According to DFT-HSE06, Pb on Al's site in Al4Sb3As [P-43m] (an ordered alloy) has a nearest-neighbor Pb-As distance (charge state +1) of 2.73 Å and a lead displacement from the lattice site in the +1 charge state of 0.07 Å.